In2Al (C2/c, #15)
functional: PBEsol
remark: doubtful
electronic DOS in a window of about ±0.4 eV centered on the Fermi energy: 0.410 states/eV per atom

MnCoPtNi (Pmmm, #47)
functional: r²SCAN
electronic DOS in a window of about ±0.4 eV centered on the Fermi energy: 0.579 states/eV per atom
spin polarization around the Fermi energy: -39.51 %
maximum local spin moment: 3.847 μB